First-principles data

We ran r²SCAN on TaVI6 (tantalum vanadium iodide) (space group R3, #146) and found that its average volume per atom is 39.1 Å³/atom.